{"compound": "Cs2BO3H", "space_group": "Pnma", "method": "DFT-r2SCAN", "electron occupation of the 5p subshell per cesium atom": 5.9, "cesium 5p band centre (filled states only, valence band top at zero) [eV]": -7.61, "electron occupation of the 1s subshell per hydrogen atom": 0.4, "hydrogen 1s band centre (filled states only, valence band top at zero) [eV]": -7.08, "electron occupation of the 2p subshell per boron atom": 1.1, "boron 2p band centre (filled states only, valence band top at zero) [eV]": -4.02}
{"compound": "lomonosovite (Na5Ti2Si2O13P)", "method": "DFT-r2SCAN", "⟨q_Bader⟩(Na) [e]": 0.89, "⟨q_Bader⟩(Ti) [e]": 2.39, "⟨q_Bader⟩(Si) [e]": 3.32, "⟨q_Bader⟩(P) [e]": 3.86, "⟨q_Bader⟩(O) [e]": -1.52}